DFT results

reaction Rh(acac)3* → Rh(acac)2* + acac* on Si-terminated MnP-type RhSi(011) (axes b < a < c) precovered with 2.5 N(CH3)2 per nm², 1.58 nm² cell, acac: acetylacetonate by RPBE//rev-vdW-DF2 (remark: a lower path may have been missed; any barrier to entering the layer is left out) -> energy of the transition state relative to the gas-phase reactant 3.89 eV
TaSi₂(101̄2)-Si surface carrying an atomic H adlayer, 1.53 nm² of surface per periodic cell by rev-vdW-DF2 -> work function (0.7 per nm²) 4.87 eV, mean Bader charge per adsorbate (0.7 per nm²) -0.58 e, work function (2.0 per nm²) 4.69 eV, mean Bader charge per adsorbate (2.0 per nm²) -0.58 e, work function (3.9 per nm²) 4.48 eV, mean Bader charge per adsorbate (3.9 per nm²) -0.59 e
gaseous PbH3, name: lead trihydride by binary-encounter-Bethe (BEB) theory on Hartree-Fock orbitals with an ωB97M-V threshold (remark: not checked against measurements; too low, as an outer core shell is left out) -> electron-impact ionization rate coefficient (Maxwellian electrons, kT = 2 eV) 4.3e-16 m³/s, electron-impact ionization rate coefficient (Maxwellian electrons, kT = 3 eV) 2.7e-15 m³/s, electron-impact ionization rate coefficient (Maxwellian electrons, kT = 5 eV) 1.4e-14 m³/s, electron-impact ionization rate coefficient (Maxwellian electrons, kT = 10 eV) 5.6e-14 m³/s
diamond (C), carbon self-interstitial, charge-state-specific ground-state geometry by DD-r2SCAN (remark: the spin is unsure) -> transition level above valence band (+1/0) 1.03 eV, pressure coefficient of the transition level's height above the valence band (+1/0) 1 meV/GPa, pressure coefficient of the transition level's depth below the conduction band (+1/0) 4 meV/GPa
sinoite (Si₂N₂O), missing oxygen atom paired with an interstitial hydrogen atom, charge +1, Cs symmetry, local vibrational mode: the highest of 2 by HSE06 at r2SCAN's lattice (remark: the H fills the vacancy; rough, as the stretch pulls hard on its neighbours) -> harmonic wavenumber 1537 cm-1
amorphous Si3N4 with 4.3 NH2 and 4.3 NH per nm², full inhibitor layer of isopropanol (bound by iPrOH → C3H7O* + H*, opening a bond of the surface), 1.16 nm² cell, 1.7 molecules per nm² by r2SCAN+rVV10 (remark: one more molecule would fit; one patch of a glass that a learned potential made; sensitive to the site; the slab has a lower form; this layer may not form) -> highest occupied level of the slab (relative to vacuum) -4.45 eV, lowest unoccupied level of the slab (relative to vacuum) -0.65 eV
rutile TiO₂/ZrO₂ (100) superlattice, 2 and 1 cation planes in turn, stress-free, space group Pnn2, the ideal rutile cell's axes by PBEsol on r2SCAN+rVV10 geometries (remark: this method missed its lab check; the rutile cell can't hold a distortion that may lower it) -> optical permittivity along a 6.32, optical permittivity along b 6.38, optical permittivity along c 6.87
aq. reaction producing CH₃COOH + SiH₂F(OH) from CH₃C(O)OOH + SiH₃F, un-ionized molecules at 1 M in pure water, without explicit solvation by ωB97M-V/C-PCM//B3LYP-D4 (remark: checked against only a few measurements) -> Gibbs energy of reaction at 25 °C -442.3 kJ/mol
bare Co(0001), bis(cyclopentadienyl)cobalt adsorbed on a full inhibitor layer of (dimethylamino)trimethylsilane (bound by SiMe3(NMe2) → SiC5H14N* + ½ H2; 2.0 per nm²), less one molecule per cell,, 1.47 nm² cell by rev-vdW-DF2//r2SCAN+rVV10 (remark: not checked against measurements) -> molecular adsorption energy (negative if bound) -1.14 eV
bare monoclinic HfO₂(001) substrate, ordered monolayer of the sulfonic acid C4H10O3S (R-SO3H → RSO3* + H*, R = butyl, H* on a surface anion), grafting density 3.79 molecules/nm², 1 per simulation cell by BEEF-vdW on rev-vdW-DF2 geometries (remark: not checked against measurements) -> reaction energy per molecule (from the uncoated surface and the gas, negative if favourable) -2.39 eV
antiparallel bilayer of PtS2 on HfS2 midway between AbC AcB and AbC BaC stacking, site order bottom to top, uppercase = anion, coherently strained layers by HSE06-D3(BJ) on r2SCAN+rVV10 geometries (remark: not checked against measurements; sensitive to the layer spacing, which this method didn't relax) -> energy relative to AbC AcB stacking 27.81 meV per unit cell
CrB-type YSi (space group Cmcm, #63) by TASK (remark: not checked against measurements) -> product ρλ of resistivity and mean free path (constant mean free path, along a) 64.4 ×10⁻¹⁶ Ω m², product ρλ of resistivity and mean free path (constant mean free path, along b) 35.4 ×10⁻¹⁶ Ω m², product ρλ of resistivity and mean free path (constant mean free path, along c) 8.27 ×10⁻¹⁶ Ω m², product ρλ of resistivity and mean free path (constant mean free path, averaged over directions) 18.2 ×10⁻¹⁶ Ω m²